the aqueous cleavage of the Si-O bond of Si(OH)3-OSi(OH)3 (a cluster model of SiO2) by H3PO4 (4 further explicit waters, etchant at 1 mol/L, an alternative to the lowest path found, associative path) was studied in r²SCAN-D4/SMD//B3LYP-D4 (remark: this method missed its lab check), where its Gibbs energy barrier at 25 °C (largest rise from the reactants or any minimum reached first) equals 61.0 kJ/mol.
The etch step (*N)2(*NH)SiCl + HCl(g) + H2O(g) → (*N)2SiCl2···*NH2 + H2O(g) (HCl adding across the Si-N back bond (to *NH), with H2O as the proton's relay) on β-Si$_{3}$N$_{4}$(0001) with Cl and NH coverages of 6.0 and 6.0 nm⁻² (in-plane cell area of 1.50 nm²) was studied in transition-state theory on rev-vdW-DF2//r²SCAN+rVV10 (remark: r2SCAN+rVV10 missed its lab check on barriers; a higher saddle may lie on the way; a lower path may exist; the products lie above the transition state), where its log10 of the rate constant of crossing the barrier in s⁻¹ (from the adsorbed state, 25 °C) equals -25.9, its log10 of the rate constant of crossing the barrier in s⁻¹ (from the adsorbed state, 250 °C) equals -11.2 and its log10 of the rate constant of crossing the barrier in s⁻¹ (from the adsorbed state, 600 °C) equals -3.5.
An O vacancy with one H 2.0 Å away (charge 0; as H on metal; the missing O was bonded to 2 In and 2 Zn; the metals nearest to the vacant site are In at 2.1 Å, In at 2.2 Å, Zn at 2.2 Å, Zn at 2.4 Å and Zn at 3.4 Å) in amorphous indium gallium zinc oxide with an atomic ratio of In:Ga:Zn = 2:1:1 was studied in HSE06 (remark: not checked against measurements; a learned potential made the glass; it may ionize in a larger cell), where its energy relative to the mean of the two neighbouring charge states (positive if this form is never stable) equals 0.71 eV.
A Be$_\text{Ga}$-As$_\text{Ga}$ pair in cubic GaAs (charge +1, atom: As with 4 As at 2.48 to 2.49 Å, part of the defect) was studied in r²SCAN, where its Bader charge of As (ground state) equals 0.06 e and its change in the Bader charge of As (from the perfect crystal) equals 0.73 e.
The reaction AlI* + F* + HI(g) → AlI2* + HF(g) at a top Al atom (originally bonded to 6 F) on α-AlF3(01-12) at its sixfold site (1.92 nm² cell) was studied in RPBE//r²SCAN+rVV10 (remark: not checked against measurements; a state may be metastable), where its reaction energy of the ligand's uptake equals 1.47 eV.
Within HSE06-D3(BJ)//r²SCAN+rVV10, the reaction O-GaEt2* + H2O → O-GaEt(OH)* + C2H6 (co-reactant's ligand exchange; following O-H* + GaEt3 → O-GaEt2* + C2H6; the grafted Ga is bonded to one O and one OH of the surface) on bixbyite In$_{2}$O$_{3}$(111) ALD starting surface with 3.4 bridging hydroxyls (OH) per nm² (surface supercell of 1.78 nm²) (remark: r2SCAN+rVV10 missed its lab check on barriers; a higher saddle may lie on the way; the barrier may be largely the molecule's release from another site) is found to have an activation barrier (from the adsorbed state) of 1.36 eV, a transition-state energy (relative to the separated reactants) of 0.32 eV and a reverse barrier (from the adsorbed products) of 1.35 eV.
Within ωB97M-V//r²SCAN+rVV10, W(NtBu)2(NMe2)2 adsorbed on bare wurtzite ZnO(10-10) (molecularly adsorbed at 0.54 per nm²) (remark: not checked against measurements) is found to have an adsorption energy (negative if bound) of -3.56 eV.
an O vacancy with added F near the interface of orthorhombic HfO$_{2}$(100) on amorphous SiO$_{2}$ (0.7 Å from interface 1, on the orthorhombic HfO$_{2}$ side) was studied in HISS (remark: one site in one model; not checked against measurements), where its binding energy (positive if bound) relative to a free F atom (charge +1 before and after) equals 7.15 eV, its binding energy (positive if bound) relative to a free F atom (charge 0 before and after) equals 6.20 eV and its binding energy (positive if bound) relative to a free F atom (Fermi level at the CBM of orthorhombic HfO2) equals 6.57 eV.
N$_{2}$O* → N$_{2}$* + O* on Mo(110) precovered with 2.7 CH$_{2}$CHCH$_{2}$/nm² (A = 1.12 nm²) was studied in harmonic transition-state theory on r²SCAN+rVV10//rev-vdW-DF2 (remark: the same calculation in rev-vdW-DF2 missed its lab check on clean surfaces' barriers), where its log10 of the backward rate constant in s⁻¹ (300 °C, per site at unit coverages) equals -16.4 and its log10 of the reaction probability per collision from the gas (300 °C, if the layer doesn't block it) equals 0.0.
Within r²SCAN, F-43m BP with [C_B] = 1.3×10²¹ cm⁻³ (3.12% of B sites) (neutral dopants arranged periodically, fixed undoped r2SCAN cell, without spin-orbit interaction) (remark: not checked against measurements) is found to have a Fermi level above the conduction band edge (undoped host with as many electrons in rigid bands) of 0.304 eV and a density of states at the Fermi level (undoped host with as many electrons in rigid bands) of 6.9e+21 per eV per cm³.
F on O's site next to S on O's site in monoclinic HfO2 (P21/c) (charge -1, on the O site with 3 Hf at 2.04 to 2.14 Å) was studied in r²SCAN, where its Bader charge of O (one atom 3.2 Å from the defect's centre) equals -1.33 e, its Bader charge of Hf (mean over 2 atoms 3.2 Å from the defect's centre) equals 2.63 e, its Bader charge of O (one atom 3.3 Å from the defect's centre) equals -1.28 e, its Bader charge of O (one atom 3.4 Å from the defect's centre) equals -1.36 e, its Bader charge of O (one atom 3.7 Å from the defect's centre) equals -1.30 e and its Bader charge of O (mean over 2 atoms 4.0 Å from the defect's centre) equals -1.29 e.
gaseous BeH2 (name: beryllium dihydride) was studied in binary-encounter-Bethe (BEB) theory on G0W0 levels//ωB97X-D3(BJ) (remark: not checked against measurements), where its electron-impact ionization rate coefficient (Maxwellian electrons, kT = 2 eV) equals 6.4e-17 m³/s, its electron-impact ionization rate coefficient (Maxwellian electrons, kT = 3 eV) equals 6.5e-16 m³/s, its electron-impact ionization rate coefficient (Maxwellian electrons, kT = 5 eV) equals 4.7e-15 m³/s and its electron-impact ionization rate coefficient (Maxwellian electrons, kT = 10 eV) equals 2.4e-14 m³/s.